crystal  symmetry  theory  calculated band gap [eV]
carbon dioxide  #9  DD-RSH-CAM  12.33